DFT results

PBEsol on HSE06 geometries predicts that Pd_C in diamond (carbon) (charge +1, spin 1/2, about C3v symmetry, nucleus: C with 4 C at 1.52 to 1.55 Å, 2.25 Å from the atom with the most spin, mean of 3 alike) has an A_iso(¹³C) of 35.2 MHz, a ¹³C anisotropic hyperfine parameter b (A∥ = a + 2b) of 4.10 MHz and a Voronoi spin population of the atom of 0.035 electrons.